DFT results

According to optB88-vdW, KHgS [C2/m] (remark: doubtful: it includes the strain energy of another functional's geometry) has an E_f of -0.8 eV per atom.